First-principles data

| compound | space group | system | method | remark | result |
|---|---|---|---|---|---|
| K₂CaCdSb₂ | P4̄m2 | +1.2% uniaxial strain along [100] | AM05 | - | calculated band gap E_g 0.8 eV |
| CdHg₄Se₄Te | I4̄m2 | - | Stillinger-Weber (force field) | - | lowest optical phonon frequency at Γ (imaginary shown as negative) 34.83 cm-1 |
| GdMoN₃ | Cmcm | - | mBEEF | doubtful | direction-averaged hole mass m_h (harmonic mean) 0.755 m_e |
| CdZnSnO₄ | Imma | - | DFT (PBEsol) | - | Θ_D (elastic) 404.4 K |